Computed values

| Formula | System | Functional | Remark | Mean F-Al ICOHP (added F bonded to 2 Al) [eV] | Mean F-Al bond order ICOBI (added F bonded to 2 Al) |
|---|---|---|---|---|---|
| initially bare α-Al2O3(1-102), after replacing 8.2 O per nm² by 2 F each | 1.22 nm² cell | r²SCAN+rVV10 | a rebuilt layer, which a real surface needn't reach; from a provisional projection | -5.15 | 0.38 |